Co4PdNi (P-6m2) / PBEsol+SOC / net magnetization: 1.28 μ_B/atom
ScVFe2 (P4/mmm), (110) surface, 4.1 Å film / WC (remark: doubtful) / net magnetization: 0.38 μ_B/atom
RbFeS2 (C2/c, #15), (001) surface, 4.8 Å film / DFT-LDA / net magnetization: 0.66 μ_B/atom
Mg2MnGaN4 (Pmn21, #31) / WC / net magnetization: 0.25 μ_B/atom